[r²SCAN] amorphous-phase InGaZnO₄, Ga atom (bonded to 5 O; 3.59 Å from the defect) at an O vacancy holding one H (charge +1; as H on metal; the missing O was bonded to 3 In and 1 Zn; nearest metals In at 2.1 Å, In at 2.3 Å, In at 2.4 Å, Zn at 2.4 Å and Zn at 3.0 Å) (remark: not checked against measurements; a learned potential made the glass; without the cell's charged background, about 0.2 eV higher per unit of positive charge; with the core hole its sign may differ): initial-state Ga 1s binding-energy shift (relative to its element's mean in the defect-free film) = -0.10 eV, initial-state Ga 1s binding-energy shift (relative to the same atom without the defect) = -0.01 eV
[r²SCAN] amorphous 2:3:1 indium-gallium-zinc oxide, Ga atom (bonded to 5 O; 3.37 Å from the defect) at an O vacancy holding one H (charge -1; as H on metal; the missing O was bonded to 2 In and 1 Ga; nearest metals Ga at 1.8 Å, In at 2.2 Å, In at 2.2 Å, Ga at 3.4 Å and In at 3.5 Å) (remark: not checked against measurements; a learned potential made the glass; it may ionize in a larger cell; metals trap two of the electrons, and in HSE06 such forms are almost never as stable as charge +1; includes a lasting rearrangement of the glass; without the cell's charged background, about 0.2 eV higher per unit of positive charge; with the core hole its sign may differ): initial-state Ga 1s binding-energy shift (relative to its element's mean in the defect-free film) = -0.36 eV, initial-state Ga 1s binding-energy shift (relative to the same atom without the defect) = -0.09 eV
[r²SCAN] amorphous 4:1:1 indium-gallium-zinc oxide, Ga atom (bonded to 5 O; 3.33 Å from the defect) at interstitial H (charge -1; as H on metal; nearest metals Zn at 1.8 Å, In at 1.8 Å, In at 2.8 Å, Ga at 2.9 Å and In at 3.0 Å) (remark: not checked against measurements; a learned potential made the glass; usually not the lowest form at this charge; without the cell's charged background, about 0.2 eV higher per unit of positive charge; with the core hole its sign may differ): initial-state Ga 1s binding-energy shift (relative to its element's mean in the defect-free film) = -0.23 eV, initial-state Ga 1s binding-energy shift (relative to the same atom without the defect) = -0.11 eV
[r²SCAN] amorphous In-Ga-Zn oxide (In:Ga:Zn = 1:3:2), Ga atom (bonded to 4 O; 3.70 Å from the defect) at an O vacancy holding one H (charge +1; as H on metal; the missing O was bonded to 2 In, 1 Ga and 1 Zn; nearest metals In at 2.1 Å, In at 2.2 Å, Ga at 2.2 Å, Zn at 2.6 Å and Zn at 3.6 Å) (remark: not checked against measurements; a learned potential made the glass; without the cell's charged background, about 0.2 eV higher per unit of positive charge; with the core hole its sign may differ): initial-state Ga 1s binding-energy shift (relative to its element's mean in the defect-free film) = 0.08 eV, initial-state Ga 1s binding-energy shift (relative to the same atom without the defect) = 0.17 eV